Simulation summary

We ran HSE on Ta$_2$WSiC$_4$ (P3m1) (+1.6% biaxial strain in (0001), no Poisson relaxation) and found that its D(E) averaged from about 0.2 eV below to about 0.2 eV above E$_F$ is 0.378 states/eV per atom, its energy difference ΔE with respect to the unstrained lattice is 9.685 meV/atom and its average in-plane stress (tensile positive) is 7.411 GPa.

When SnGe$_3$Si$_6$ (I$\bar{4}$m2) is calculated with GGA-PBEsol, the frequency of the lowest Γ-point optical mode (negative values denote imaginary frequencies) is 62.25 cm⁻¹.

When In7P5Sb2 (R3m) is calculated with r²SCAN, the frequency of the lowest Γ-point optical mode (negative values denote imaginary frequencies) is 23.89 cm⁻¹, the mean κ$_{lat}$ (T = 300 K) is 13.01 W/mK, the lattice thermal conductivity κ$_⊥$ (normal to c) at 300 K is 14.52 W/mK, the lattice thermal conductivity κ$_L$ along c at 300 K is 9.991 W/mK and the mean phonon thermal conductivity κ$_{ph}$ at 300 K, excluding phonon-isotope scattering is 13.06 W/mK.

When h-MgO (P63/mmc) (-0.75% biaxial strain in the (11-20) plane) is calculated with DFT-LDA, the calculated minimum vertical band gap is 3.435 eV. Measurements on unstrained MgO (NaCl type, Fm-3m) find a band gap of 8.0 eV.

When NaPS2 (R3m) is calculated with TASK, the average electron effective mass is 0.27 m0.

We ran HSE on Cd$_2$Zn$_2$SSe$_3$ (P3m1) (remark: without LO-TO splitting) and found that its top zone-centre optical mode is 309 cm⁻¹.

When YSc4GaN6 (Pmmm) is calculated with AM05 (remark: doubtful: it includes the strain energy of another functional's geometry), the enthalpy of formation is -1.54 eV per atom.

When ZrNbTiN3 (P6322) is calculated with r²SCAN, the phonon-limited in-plane resistivity ρ$_{ab}$ at 300 K is 63.06 μΩ-cm, the phonon-induced electrical resistivity in the c direction at 300 K is 42.34 μΩ-cm, the λ is 0.756 and the 300 K electron mean free path is 2.301 nm.

When Ge$_2$N$_2$O (Cmc2$_1$) is calculated with GGA-PBEsol, the frequency of the lowest Γ-point optical mode (negative values denote imaginary frequencies) is 136.3 cm⁻¹, the mean electronic dielectric constant ε$_∞$ is 4.158 and the zero-frequency electronic refractive index (directional average) is 2.039. In the lab, Ge2N2O (phase not stated) shows a refractive index of 1.8 (film, GeO2 layer nitrided by long ammonia anneal).

When Sc$_2$BiSe (R$\bar{3}$m) is calculated with MS-B86bl, the mean atomic volume is 23.8 Å^3/atom.

When InAlPSb (Pmm2) is calculated with r²SCAN (remark: without LO-TO splitting), the top zone-centre optical mode is 381 cm⁻¹.

When BaAgSeF (P4/nmm) (+3% uniaxial deformation along [100]) is calculated with r²SCAN, the frequency of the lowest Γ-point optical mode (negative values denote imaginary frequencies) is 44.34 cm⁻¹.

When LaPdZnGe$_2$ (I$\bar{4}$m2) (under biaxial strain of -2% in the (110) plane) is calculated with PET-MAD-S 1.6 (machine-learned potential), the energy difference ΔE with respect to the unstrained lattice is 6.961 meV/atom and the average in-plane stress (tensile positive) is -2.944 GPa.

When Mg3ZnS4 (R-3m) (on the lattice of Mg3ZnSe4) is calculated with PET-MAD-S 1.6 (machine-learned potential) (remark: without LO-TO splitting), the top zone-centre optical mode is 337 cm⁻¹.

We ran GGA-PBEsol on MgScCu$_2$Ag$_2$ (Imm2) and found that its bulk modulus B is 104 GPa.

When Ti2Ni3 (C2/m) is calculated with GGA-PBEsol, the Debye characteristic temperature from elastic data is 400.3 K.

We ran LAK on antimony(III) selenide (Sb$_2$Se$_3$) (P2$_1$/m) and found that its enthalpy of formation is -0.18 eV per atom. Experimentally, Sb2Se3 (orthorhombic, Pnma) has a formation enthalpy of -127.6 kJ/mol (298 K).

We ran PET-OMAD-S (machine-learned potential) on Sr$_2$Au$_2$InAg (P1) and found that its mean atomic volume is 25.0 Å^3/atom.

When Sn$_5$ZnS$_3$Se$_3$ (R3) is calculated with r²SCAN, the mean atomic volume is 30.9 Å^3/atom.

We ran DFT-LDA on Ni$_3$In (P6$_3$/mmc) (-0.8% uniaxial deformation along [1$\bar{1}$00]) and found that its D(E) averaged from about 0.2 eV below to about 0.2 eV above E$_F$ is 1.136 states/eV per atom, its spin polarization near the Fermi level is -40.29 % and its largest local spin magnetic moment μ$_{spin}$ is 0.169 μB.

When Cr$_8$NiPd (Cmmm) is calculated with GGA-PBEsol (remark: doubtful), the total magnetic moment per atom is 0.00 μB per atom.

We ran SOGGA on Ba2NiAgN (P4/mmm) and found that its calculated VBM–CBM gap is 0.00 eV.

When LuCuAl (P6$_3$mc) (in the unit cell of LuCuSn) is calculated with r2SCAN+SOC, the D(E) averaged from about 0.2 eV below to about 0.2 eV above E$_F$ is 0.527 states/eV per atom.

When HfRuAl2 (F-43m) (on the lattice of TiRuAl2) is calculated with rSCAN, the calculated minimum vertical band gap is 0.438 eV.

We ran PET-MAD-S 1.6 (machine-learned potential) on Rb2LuSbTe4 (P2/m) and found that its bulk modulus B is 28 GPa.

When Zr$_4$AgGa (I422) is calculated with PET-OMat-S (machine-learned potential), the G$_{VRH}$ is 27.17 GPa, the E$_{Hill}$ is 74.54 GPa, the single-crystal elastic constant C11 is 130.4 GPa, the single-crystal elastic constant C12 is 68.42 GPa, the single-crystal elastic constant C13 is 85.19 GPa and the single-crystal elastic constant C33 is 136.8 GPa.

When BaCaSnO$_4$ (Cmcm) (in the unit cell of BaSrSnO$_4$) is calculated with HSE, the calculated minimum vertical band gap is 4.097 eV.

We ran optB86b-vdW on NbWTiO9 (P3m1) and found that its total magnetic moment per atom is 0.00 μB per atom.

We ran r²SCAN on CoAg$_5$ (P4/mmm) and found that its mass per unit volume is 10.14 g/cm³, its ⟨d$_{NN}$⟩ is 2.784 angstrom, its a is 2.831 angstrom, its lattice parameter c is 12.23 angstrom and its average Ag-site bond length (12 nearest neighbors) is 2.865 angstrom.

When Pb$_4$Se$_2$STe (Cm) is calculated with PET-MAD-S 1.6 (machine-learned potential), the bulk modulus B is 46 GPa.

We ran DFT-LDA on BeSiSb$_2$ (I$\bar{4}$2d) and found that its average electron effective mass is 0.29 m0.

When GaAlN$_2$ (P3m1) (under biaxial strain of +1.2% in the (10$\bar{1}$0) plane) is calculated with BEEF-vdW, the mean atomic volume is 11.5 Å^3/atom.